DFT results

We ran r²SCAN on the (100) surface plane of Co₃B (space group Pnma, #62) (7.6 Å thick layer) and found that its density of states within about 0.2 eV of the Fermi level is 0.740 states/eV per atom, its spin polarisation near the Fermi level is -51.46 % and its largest spin moment on one atom is 1.898 μB.